Computed values

r²SCAN+rVV10 predicts that the FeAl3Si2(001)/SrTiO3(100) interface (remark: this method failed a lab check: work of separation) has a work per unit area to separate the interface into two free surfaces of 1.95 J/m2.